At the r²SCAN+rVV10 level, C26H29NO6 (P1) shows a hole effective mass at 2° from the b axis of 37 mₑ.
At the r²SCAN+U+rVV10 shifted to the HSE06 gap level, CrF5 (Pbcm, orthorhombic) shows a lowest photon energy with direct absorption coefficient α_dir ≥ 1 μm⁻¹ of 3.46 eV, a calculated energy difference ΔE (absorption onset minus band gap) of 0.35 eV, a lowest photon energy with direct absorption coefficient α_dir ≥ 10 μm⁻¹ of 4.88 eV, a direct absorption coefficient at 589 nm of 0.00 per μm and a photovoltaic efficiency limit of a 0.5 μm film from direct optical transitions of 0.8 %.
According to DFT (r2SCAN), Ta4V2Si5 (Ibam, orthorhombic) has a DOS at the Fermi level (SOC included) of 0.53 per eV per atom and a cohesion energy calculated with SO coupling of 6.30 eV per atom.
At the r²SCAN+rVV10 level, C10H10Br8N2Sn (P-1, triclinic) shows a 2p-projected electron count per N site in the occupied bands of 3.5, an occupied N 2p band center relative to the valence band maximum of -7.39 eV, a 1s-projected electron count per H site in the occupied bands of 0.6, an occupied H 1s band center relative to the valence band maximum of -6.43 eV, a 5s-projected electron count per Sn site in the occupied bands of 1.2 and an occupied Sn 5s band center relative to the valence band maximum of -7.26 eV.
At the r²SCAN+rVV10 shifted to the HSE06 gap level, C13H22O3 (P21) shows a refractive index in the long-wavelength limit of 1.62, an electronic part of the relative permittivity (ε_el) of 2.63, a real refractive index (589 nm) of 1.63, a double refraction at long wavelengths of 0.048, a refractive-index anisotropy at 589 nm of 0.051 and a ν_d of 70.
According to DFT (r2SCAN), La2Ir3CuGe4 (P-4m2, tetragonal) has a free-carrier plasma energy without interband screening of 3.87 eV, a minimum principal-axis bare plasma energy ħω_p,min of 1.93 eV, a lowest volume plasmon energy E_p of 15.69 eV, a localised surface plasmon Q factor (−ε_1/ε_2) for 633 nm light of 0.33, a percentage of solar radiation absorbed by an opaque slab of 41 % and a visible transmittance T_vis at a film thickness of 10 nm of 38 %.
According to r²SCAN+rVV10, La4Bi2SbN2 (C2/m, monoclinic) has a density of states at the Fermi level of 0.14 per eV per atom.
According to r²SCAN + spin-orbit coupling, BaLaAgCl6 (P-31c, trigonal) has a spin-splitting energy ΔE (VB) of 0.00 meV, a linear-in-k valence-band spin-splitting parameter of 0.00 eV Å, an energy separation of the spin-split conduction bands of 0.00 meV and a conduction-band spin-splitting coefficient α of 0.00 eV Å.
At the r²SCAN+U level, spinel CoCr2O4 (Fd-3m) shows a B/G of 2.40, a longitudinal acoustic velocity of 7.72 km/s, a transverse acoustic velocity of 3.99 km/s, a mean sound speed of 4.47 km/s, a Debye characteristic temperature of 610 K and a minimum lattice thermal conductivity of 1.8 W/m·K.
At the DFT (r2SCAN) level, perovskite TbRhO3 shows a ΔE_f of -2.46 eV per atom.
At the DFT (r2SCAN) level, VPd2Pt5 (Pbam, orthorhombic) shows a worst-axis ρ_0λ of 16.7 ×10⁻¹⁶ Ω m² and a spin polarisation of the current of 7 %.
According to DFT (r2SCAN), La2Ag3AuSn4 (P-4m2, tetragonal) has a La-5d N(E_F) per eV per La atom of 0.67, a La-4f N(E_F) per eV per La atom of 0.13, an Ag-4d N(E_F) per eV per Ag atom of 0.078, an Au-5d N(E_F) per eV per Au atom of 0.12, a Sn-5s N(E_F) per eV per Sn atom of 0.049 and a Sn-5p N(E_F) per eV per Sn atom of 0.44.